First-principles data

## monoclinic HfO2, F–vacancy complex (F_{O}–V_{O}), charge -2, spin 1/2, on the O site with 4 Hf at a mean 2.20 Å and the O site with 3 Hf at a mean 2.08 Å, about C1 symmetry, nucleus: Hf with 6 O at 2.06 to 2.27 Å, 3.3 Å from the atom with the most spin
HSE06 results
remark: hardly checked against measurements for such a metal; the orbital term is left out, and may be large; the isotropic part lacks core polarization
¹⁷⁷Hf Fermi contact hyperfine interaction: -19.5 MHz
axial hyperfine constant b of hafnium-177 with A∥ = a + 2b: -2.98 MHz